Computed values

## Cu4C4N4TeSeS2 (space group No. 8)
DFT (r2SCAN) results
E_form: 0.2 eV atom⁻¹

## MgHg2STeSe (space group No. 8)
DFT (PBEsol) results
E_form: -0.5 eV atom⁻¹